Computed values

Compound & Case & Functional & Remark & C 1s binding energy (referenced to the vacuum level of the adsorbate-free surface, calibrated to one measured line) [eV] \\
\hline
SiO$_{2}$(101) (α-cristobalite, OSiMe3: 2.4 nm⁻², OH: 2.4 nm⁻²) & surface C atom (bonded to 3 H, and to O of the adsorbate; 1.5 Å below the adsorbate-free surface's top heavy atom) beside reacted atomic O (turned into CH3O (with CH3 from the slab, on Si)), coverage 0.61 × 10¹⁴ cm⁻² & PBEsol ΔSCF on r2SCAN+rVV10 geometries & its lab check passed, but had no case like this; one of several forms of this termination; other products may be lower & 291.33 \\